Calculated properties

PBEsol predicts that the (112̄0) face of rhombohedral AuMn₂N (space group R3̄m) (d_slab = 5.7 Å) has an E_vac − EF of 4.38 eV.
r2SCAN+D3(BJ) gives the (110) face of tetragonal AlPdZr₂ (space group P4/mmm) (d_slab = 10.6 Å) an E_vac − EF of 3.88 eV.
r2SCAN predicts that rhombohedral C₃LuNY₇ (space group R3m) has a volumetric mass density of 5.285 g/cc, an average nearest-neighbour interatomic distance of 2.446 Å, a lattice constant a of 7.149 Å, a c-axis lattice parameter of 18.05 Å, an average distance between Y and its 3 nearest neighbours of 2.470 Å and an average distance between Lu and its 3 nearest neighbours of 2.417 Å.
PET-MAD-S 1.6 (machine-learned potential) gives tetragonal Br₂HK (space group I4/mcm) (remark: without LO-TO splitting) a top zone-centre optical mode of 804 1/cm.